First-principles data

Li2IrBr5Cl [P1] by LDA (remark: doubtful: it includes the strain energy of another functional's geometry) → energy of mixing from Li2IrCl6 and Li2IrBr6 in the R-3 structure 0.317 meV/atom
BeHg3S4 [Cm, No. 8], H_i⁰ center, supercell of 32 atoms by HSE06 → theoretical widest gap near the Fermi level 1.106 eV, theoretical gap between filled and empty levels 0.000 eV
Ti2Pd2GaSb [I-42d, No. 122] by N12 (remark: doubtful) → hole mass (harmonic mean over directions) 1.144 m_e
La2FeCoO6 [R-3] by PBEsol+SOC → largest spin moment on one atom 3.560 μB, largest orbital moment on one atom, in size 0.053 μB
TiCu2Ge [P4/mmm], Si substituting for Ge, 25% Si by HISS → density of states within about 0.4 eV of the Fermi level 0.251 states/eV per atom
Fe4Pt3Ni [P4/mmm], (110) surface, 5.6 Å film by r2SCAN → density of states within about 0.2 eV of the Fermi level 0.871 states/eV per atom, spin polarisation near the Fermi level -58.02 %, largest spin moment on one atom 3.451 μB
CuGeAsS [R3m] by r2SCAN → lattice constant a 3.843 Å, lattice constant c 18.81 Å, density 5.035 g/cm³, mean distance to the nearest neighbour 2.283 Å, shortest distance between two atoms 2.222 Å
(100)-oriented ordered Cs0.5Rb0.5BrF surface [I4mm, No. 107], 8.3 Å thick by r2SCAN → surface energy 0.3 J/m2
ZrTi5C6 [P-3m1, No. 164], B_C center (site 1 of 3), substitution level 1/24 by r2SCAN → density of states within about 0.4 eV of the Fermi level 0.152 states/eV per atom
(100)-oriented Pd6CuAl2 surface [Fmmm, No. 69], 6.0 Å thick by r2SCAN (remark: doubtful) → density of states within about 0.2 eV of the Fermi level 0.361 states/eV per atom
TaV4Ni [Cmmm, No. 65] by r2SCAN (remark: doubtful: the cell and its end members may not have kept one structure) → energy of mixing from V5Ni and Ta5Ni in the Cmmm structure 15.24 meV/atom
(010)-oriented Zr2Mo3Si4 surface [P2_1/c, No. 14], 13.4 Å thick by AM05 → density of states within about 0.2 eV of the Fermi level 0.609 states/eV per atom
Ir2CoPt [P4mm] by vdW-DF2 (remark: doubtful) → net magnetic moment 0.3 μB/atom
InGeTe3 [P-31m, No. 162] by PET-OMat-S+D3(BJ) (machine-learned potential) (remark: without LO-TO splitting) → highest zone-center phonon frequency 281 cm-1
(100)-oriented EuFCl surface [P4/nmm, No. 129], 6.0 Å thick by HSEsol → electron affinity 1.4 eV
(10-10)-oriented Pb3SnS4 surface [R-3m, No. 166], 6.0 Å thick by HSE06 → ionization energy 4.6 eV
VWCr2 [P4/mmm, No. 123], Bi_W center, substitution level 1/8 by OFR2 (remark: doubtful: it includes the strain energy of another functional's geometry) → substitution energy 2.8 eV
(110)-oriented Sc3Au2Cu surface [P4/mmm, No. 123], 9.4 Å thick by HSE06 → work function 3.7 eV
SrCuInSe3 [Cmcm, No. 63] by r2SCAN → mean electron effective mass 0.13 m_e
La3Co3Bi [P6_3/m, No. 176] by SevenNet-l3i5 (machine-learned potential) → lowest optical phonon at the zone centre (negative if imaginary) 37.19 cm⁻¹
CaPtPb2O6 [Cmmm, No. 65], Ca_Pb⁰ center, supercell of 30 atoms by PBEsol → density of states within about 0.4 eV of the Fermi level 0.481 states/eV per atom
(010)-oriented BaRh2In5 surface [Immm, No. 71], 7.8 Å thick by r2SCAN → mean distance to the nearest neighbour 2.734 Å, distance between the film's outermost nuclei 6.753 Å, shortest distance between two atoms 2.562 Å
cooperite (platinum(II) sulfide), Lu_Pt center, substitution level 1/16 by HSE06 (remark: doubtful: it includes the strain energy of another functional's geometry) → substitution energy -1.9 eV
YScAlN3 [P3m1], Si substituting for Al (site 1 of 2), 1 in 8 by HSE06 → theoretical gap between filled and empty levels 0.000 eV
CaAuAgIn [F-43m], (110) surface, 7.3 Å film by optB88-vdW (remark: doubtful: it includes the strain energy of another functional's geometry) → surface energy 0.8 J/m2
germanium phosphide (GeP) [R3m, No. 160], 2D sheet, 3 ML by PBEsol+D3 (remark: doubtful) → ionization energy 4.9 eV
Ru2CoNiAl4 [P4/mmm, No. 123], Ir_Ru center (site 1 of 2), substitution level 1/8 by WC → density of states within about 0.4 eV of the Fermi level 0.267 states/eV per atom
Ta4NbW [P4/mmm, No. 123] by HISS+SOC → theoretical band gap 0.0 eV
HfO2 [Pbcn] by r2SCAN0 → theoretical band gap 7.5 eV; vs observed: HfO2 (monoclinic, P21/c): band gap 5.8 eV
(110)-oriented Hf2MoPd surface [P4/mmm, No. 123], 7.0 Å thick by r2SCAN+SOC (remark: doubtful: it includes the strain energy of another functional's geometry) → surface energy 2.2 J/m2
fcc rhodium, Va_Rh⁰ center, relative to the pure elements, supercell of 27 atoms by GFN1-xTB (tight binding) → formation energy 0.8 eV; vs observed: Rh (Fm-3m): vacancy formation energy 1.71 eV
(110)-oriented Ta4Ru3Al surface [P4/mmm, No. 123], 8.5 Å thick by r2SCAN+D3(BJ)-ATM → work function 4.5 eV